When K2LiAlP2 in Ibam is calculated with PBEsol, the Debye characteristic temperature from elastic data is 364.3 K. When Fe3Pt2Pd in P2/m is calculated with mTASK, the total magnetic moment per atom is 1.82 μB/atom. We ran HSE06 on the V_{Mn}⁰ defect in BaMnCO3F2 in P6_3/m (periodic cell with 48 atoms) and found that its calculated energy gap between occupied and unoccupied states is 0.076 eV, its net spin magnetization integrated over the cell is 23 Bohr magnetons and its maximum atom-resolved spin moment is 4.316 Bohr magnetons. When YLuTa2O8 in I-4 is calculated with revTPSS (remark: doubtful: it includes the strain energy of another functional's geometry), the E_f is -3.23 eV/atom.